ordered Mg0.5Zn0.5La2Ag (space group R-3m, no. 166), ε = +1% along [0001], all other strain components zero by HSE06 -> near-Fermi-level density of states (DOS, window half-width ≈ 0.2 eV) 0.930 states/eV per atom, total energy per atom referenced to zero strain 0.695 meV atom⁻¹, uniaxial stress (+ tensile, − compressive) 0.762 GPa
chalcopyrite magnesium silicon arsenide (space group I-42d, no. 122), -4.5% (100) biaxial strain by HSE06 -> atomic volume 22.2 Å^3/atom
V8Ir (space group I4/mmm) by PET-OMat-S (machine-learned potential) -> modulus of rigidity (Hill average) 59.68 GPa, polycrystalline Young's modulus (Hill) 162.6 GPa, c11 305.2 GPa, c12 137.6 GPa, c13 146.9 GPa, c33 296.2 GPa
C4H5N3O2 (space group P1, no. 1), uniaxial strain ∥ [100]: +1.5% by r2SCAN+D3(BJ) -> harmonic mean of the directional hole effective masses 1.514 m₀, total energy per atom referenced to zero strain 0.000 meV atom⁻¹, uniaxial stress (+ tensile, − compressive) -0.017 GPa